Simulation summary

Crystal, System, Theory, Remark, Result
CH2C(C)CH2 + O → CH2C(C)CH + OH reaction with all species adsorbed on Ru(10-15), -, rev-vdW-DF2, not checked against measurements, "energy change of the surface reaction, each species adsorbed on its own 0.97 eV"
bare W(110), "reaction C6H9* + H2 → hexyne + H* at a full inhibitor layer of 3-hexyne (bound by hexyne → C6H9* + ½ H2; 3.4 per nm²), 1.48 nm² cell", optB88-vdW//r²SCAN+rVV10, r2SCAN+rVV10 missed its lab check on layers' densities and losses, "energy change of reaction from isolated reactants to adsorbed products -1.06 eV; E(separated products) − E(separated reactants) 2.58 eV; byproduct desorption energy, E_des 3.64 eV"
surface decomposition of SiBr2I* to SiBr2* + I* on the Si termination of TiSi2(111) in the C54 phase, -, rev-vdW-DF2, not checked against measurements, "energy change of the surface reaction, each species adsorbed on its own -0.18 eV"
Mo(CH3C(O)CHC(CH2)O)(acac)* → Mo(acac)* + CH3C(O)CHC(CH2)O* on the Mo(321) surface, acac: acetylacetonate, RPBE//rev-vdW-DF2, this method puts whole depositions too far uphill, "energy change of the surface reaction, each species adsorbed on its own -0.82 eV"
amorphous SiO2 with 4.1 OH per nm², "reaction [CO2]H* + RuO4 → [CO2]ORuO2(OH)* at a full inhibitor layer of HCOOH (bound by HCOOH + OH* → CHO2* + H2O; 4.1 per nm²), 1.45 nm² cell", ωB97M-V//r²SCAN+rVV10, not checked against measurements; one patch of a glass that a learned potential made; the slab has a lower form, energy change of reaction from isolated reactants to adsorbed products -3.65 eV
pristine TiN(100), "reaction GaMe3 → C3H8Ga* + H* (by C-H scission, with the H going to the surface's N; GaMe3 = trimethylgallium), surface cell area 1.16 nm²", optB88-vdW//r²SCAN+rVV10, not checked against measurements, energy change of reaction from isolated reactants to adsorbed products -0.02 eV
dissociation of BH2N(C(CH3)(NCH3))(CH3)* into BHN(C(CH3)(NCH3))(CH3)* and H* on Co(0001), -, rev-vdW-DF2, not checked against measurements, "energy change of the surface reaction, each species adsorbed on its own 0.02 eV"
"loss of one H atom from adsorbed CH3NH2 to the Rh(111) surface, leaving CH3NH* and H*", -, RPBE//rev-vdW-DF2, not checked against measurements, "energy change of the surface reaction, each species adsorbed on its own 0.29 eV"